Calculated properties

adsorbate reaction BF* + H* ⟶ HF* + B* on the (100) surface of rhodium by harmonic transition-state theory on optB88-vdW//rev-vdW-DF2 (remark: the same calculation in rev-vdW-DF2 missed its lab check on barriers) -> log10 of the forward rate constant in s⁻¹ (200 °C, per site at unit coverages) -8.8, log10 of the forward rate constant in s⁻¹ (300 °C, per site at unit coverages) -5.0, log10 of the forward rate constant in s⁻¹ (400 °C, per site at unit coverages) -2.4, log10 of the backward rate constant in s⁻¹ (300 °C, per site at unit coverages) 6.5
Ir(hfac)(CO)$_{2}$(ads) → Ir(hfac)(CO)(ads) + CO(ads) on Ir(111) bearing 5.0 O atoms per square nanometre, 1.61 nm² cell, hfac: hexafluoroacetylacetonate by harmonic transition-state theory on rev-vdW-DF2 (remark: this method missed its lab check on clean surfaces' barriers; may be too fast, as any rise to the separated fragments isn't counted) -> log10 of the forward rate constant in s⁻¹ (200 °C) 8.0, log10 of the forward rate constant in s⁻¹ (300 °C) 8.9, log10 of the forward rate constant in s⁻¹ (400 °C) 9.5, log10 of the reaction probability per collision from the gas (300 °C, if the layer doesn't block it) 0.0
step Ru(acac)2(CO)$_{2}$* → Ru(acac)(CO)$_{2}$* + acac* on an Ru(0001) slab carrying 5.0 preadsorbed O per nm², 1.59 nm² cell, acac: acetylacetonate by harmonic transition-state theory on optB88-vdW//rev-vdW-DF2 (remark: the same calculation in rev-vdW-DF2 missed its lab check on clean surfaces' barriers; a lower path may have been missed; DFT didn't follow the whole path; may be too fast, as any rise to the separated fragments isn't counted) -> log10 of the forward rate constant in s⁻¹ (200 °C) 6.3, log10 of the forward rate constant in s⁻¹ (300 °C) 7.5, log10 of the forward rate constant in s⁻¹ (400 °C) 8.4
dissociation of adsorbed CH$_{3}$CH$_{2}$OH into adsorbed CH$_{3}$CHOH and H on CH$_{2}$CHCH$_{2}$-precovered Mo(110) (2.7 CH$_{2}$CHCH$_{2}$ per nm²), lateral cell area: 1.12 nm² by harmonic transition-state theory on RPBE//rev-vdW-DF2 (remark: the reactant is unbound in this method, so this means little) -> log10 of the forward rate constant in s⁻¹ (200 °C) 5.3, log10 of the forward rate constant in s⁻¹ (300 °C) 6.6, log10 of the forward rate constant in s⁻¹ (400 °C) 7.6
the reaction Al(CH3CH(CH2)CH3)(EtCp)* → Al(EtCp)* + CH3CH(CH2)CH3* on Al-terminated RuAl(100) by harmonic transition-state theory on RPBE//rev-vdW-DF2 -> log10 of the forward rate constant in s⁻¹ (200 °C) 9.2, log10 of the forward rate constant in s⁻¹ (300 °C) 10.1, log10 of the forward rate constant in s⁻¹ (400 °C) 10.8, log10 of the backward rate constant in s⁻¹ (300 °C, per site at unit coverages) 8.2
reaction Co(iPr-amd)2* → Co(CH3CH(CH3)NC(CH2)NCH(CH3)CH3)(iPr-amd)* + H* on Si-terminated CoSi2(111) precovered with 2.0 N(CH3)2 per nm², 1.49 nm² cell, iPr-amd: N,N'-diisopropylacetamidinate by harmonic transition-state theory on rev-vdW-DF2 (remark: this method missed its lab check on clean surfaces' barriers; may be too fast, as any rise to the separated fragments isn't counted) -> log10 of the forward rate constant in s⁻¹ (200 °C) 1.6, log10 of the forward rate constant in s⁻¹ (300 °C) 3.3, log10 of the forward rate constant in s⁻¹ (400 °C) 4.5, log10 of the reaction probability per collision from the gas (300 °C, if the layer doesn't block it) -4.8
the reaction AlH(CH3)2* + CuI* → AlH(CH3)2I* + Cu* on Al/Cu-terminated θ-CuAl2(101) by harmonic transition-state theory on optB88-vdW//rev-vdW-DF2 (remark: the same calculation in rev-vdW-DF2 missed its lab check on barriers) -> log10 of the forward rate constant in s⁻¹ (200 °C, per site at unit coverages) 6.9, log10 of the forward rate constant in s⁻¹ (300 °C, per site at unit coverages) 7.8, log10 of the forward rate constant in s⁻¹ (400 °C, per site at unit coverages) 8.5
the reaction Al(dmap)Cl2* → Al(dmap)Cl* + Cl* on Al-terminated Ni2Al3(10-11), dmap: 1-dimethylamino-2-propoxide by harmonic transition-state theory on r2SCAN+rVV10//rev-vdW-DF2 (remark: the same calculation in rev-vdW-DF2 missed its lab check on barriers) -> log10 of the forward rate constant in s⁻¹ (200 °C) 11.8, log10 of the forward rate constant in s⁻¹ (300 °C) 12.0, log10 of the forward rate constant in s⁻¹ (400 °C) 12.1, log10 of the backward rate constant in s⁻¹ (300 °C, per site at unit coverages) 8.6, log10 of the reaction probability per collision from the gas (300 °C) 0.0
SiH$_{3}$CH$_{3}$(ads) → CH$_{3}$(ads) + SiH$_{3}$(ads) on the Si-terminated (10$\bar{1}$2) surface of TaSi$_{2}$ at a N(CH$_{3}$)$_{2}$ precoverage of 3.9 nm⁻², lateral cell area: 1.53 nm² by harmonic transition-state theory on rev-vdW-DF2 (remark: this method missed its lab check on clean surfaces' barriers; an adsorbed state may be short-lived; the layer rearranges into a higher form than its reference, and a lower one may exist; only an estimate, as no saddle converged) -> log10 of the forward rate constant in s⁻¹ (200 °C) -13.9, log10 of the forward rate constant in s⁻¹ (300 °C) -9.7, log10 of the forward rate constant in s⁻¹ (400 °C) -6.7
the reaction SiH2Cl2* → SiHCl2* + H* on Si-terminated MnP-type RhSi(011) (axes b < a < c) precovered with 4.4 CH2CHCH2 per nm², 1.58 nm² cell by harmonic transition-state theory on rev-vdW-DF2 (remark: this method missed its lab check on clean surfaces' barriers; the layer rearranges into a higher form than its reference, and a lower one may exist; DFT didn't follow the whole path) -> log10 of the forward rate constant in s⁻¹ (200 °C) -0.9, log10 of the forward rate constant in s⁻¹ (300 °C) 1.2, log10 of the forward rate constant in s⁻¹ (400 °C) 2.7, log10 of the backward rate constant in s⁻¹ (300 °C, per site at unit coverages) -1.4, log10 of the reaction probability per collision from the gas (300 °C, if the layer doesn't block it) -11.6
CH$_{3}$C(CH)O* → CH$_{3}$CCH* + O* on the Al-terminated NiAl(100) surface by harmonic transition-state theory on rev-vdW-DF2 (remark: this method missed its lab check on barriers; the surface itself rearranges) -> log10 of the forward rate constant in s⁻¹ (200 °C) 6.5, log10 of the forward rate constant in s⁻¹ (300 °C) 7.5, log10 of the forward rate constant in s⁻¹ (400 °C) 8.1, log10 of the backward rate constant in s⁻¹ (300 °C, per site at unit coverages) 0.3
the reaction Ni(EtCp)2* → Ni(EtCp)* + (EtCp)* on Ni/Si-terminated NiSi(111) precovered with 2.6 N(CH3)2 per nm², 1.54 nm² cell by harmonic transition-state theory on rev-vdW-DF2 (remark: this method missed its lab check on clean surfaces' barriers; a lower path may have been missed; only an estimate, as no saddle converged; may be too fast, as any rise to the separated fragments isn't counted) -> log10 of the forward rate constant in s⁻¹ (200 °C) -2.3, log10 of the forward rate constant in s⁻¹ (300 °C) 0.4, log10 of the forward rate constant in s⁻¹ (400 °C) 2.2
SiH$_{4}$* → SiH$_{3}$* + H* on CsCl-type RuSi(110), Ru/Si termination, 6.2 CO per nm² precoverage, lateral cell area: 0.97 nm² by harmonic transition-state theory on optB88-vdW//rev-vdW-DF2 (remark: the same calculation in rev-vdW-DF2 missed its lab check on clean surfaces' barriers; it may split as it lands) -> log10 of the forward rate constant in s⁻¹ (200 °C) 6.6, log10 of the forward rate constant in s⁻¹ (300 °C) 7.8, log10 of the forward rate constant in s⁻¹ (400 °C) 8.6
the reaction Ir(cyclo[CCHCHCHCH])(CO)2* → Ir(CO)2* + cyclo[CCHCHCHCH]* on Al/Ir-terminated IrAl(110) by harmonic transition-state theory on RPBE//rev-vdW-DF2 (remark: an adsorbate's ring lies on the surface, and has nearly left its metal) -> log10 of the forward rate constant in s⁻¹ (200 °C) 4.3, log10 of the forward rate constant in s⁻¹ (300 °C) 5.9, log10 of the forward rate constant in s⁻¹ (400 °C) 7.0
the reaction Hf(NH2)F4* + H* → Hf(NH2)F3* + HF* on Hf/N-terminated HfN(100) by harmonic transition-state theory on RPBE//rev-vdW-DF2 (remark: a much lower path may exist; the path's real top is probably higher; probably too high; only an estimate, as no saddle converged; a reactant or product has no intact minimum) -> log10 of the forward rate constant in s⁻¹ (200 °C, per site at unit coverages) -32.4, log10 of the forward rate constant in s⁻¹ (300 °C, per site at unit coverages) -24.3, log10 of the forward rate constant in s⁻¹ (400 °C, per site at unit coverages) -18.6
reaction MoBr$_{4}$* + Si* -> MoBr$_{3}$* + SiBr* on silicon-terminated hexagonal MoSi$_{2}$(10$\bar{1}$1) by harmonic transition-state theory on r2SCAN+rVV10//rev-vdW-DF2 (remark: the same calculation in rev-vdW-DF2 missed its lab check on barriers; the surface itself rearranges; a much lower path may exist; further bonds break past the saddle) -> log10 of the forward rate constant in s⁻¹ (200 °C, per site at unit coverages) -6.2, log10 of the forward rate constant in s⁻¹ (300 °C, per site at unit coverages) -2.8, log10 of the forward rate constant in s⁻¹ (400 °C, per site at unit coverages) -0.5, log10 of the backward rate constant in s⁻¹ (300 °C, per site at unit coverages) -5.1
the reaction Cu(cyclo[CCHCHCHCH])* → Cu* + cyclo[CCHCHCHCH]* on Al/Cu-terminated η2-CuAl(001) (axes b < c < a) by harmonic transition-state theory on RPBE//rev-vdW-DF2 -> log10 of the forward rate constant in s⁻¹ (200 °C) 6.7, log10 of the forward rate constant in s⁻¹ (300 °C) 7.7, log10 of the forward rate constant in s⁻¹ (400 °C) 8.4, log10 of the backward rate constant in s⁻¹ (300 °C, per site at unit coverages) 8.0
elementary step *WCl$_{6}$ + *AlH$_{3}$ → *WCl$_{5}$ + *AlH$_{3}$Cl on the W(110) surface by harmonic transition-state theory on r2SCAN+rVV10//rev-vdW-DF2 (remark: the same calculation in rev-vdW-DF2 missed its lab check on barriers; close to its periodic image, so may depend on the cell's size; the path may rise further; only an estimate, as no saddle converged; further bonds break past the saddle) -> log10 of the forward rate constant in s⁻¹ (200 °C, per site at unit coverages) 6.6, log10 of the forward rate constant in s⁻¹ (300 °C, per site at unit coverages) 7.4, log10 of the forward rate constant in s⁻¹ (400 °C, per site at unit coverages) 7.9, log10 of the backward rate constant in s⁻¹ (300 °C, per site at unit coverages) -27.5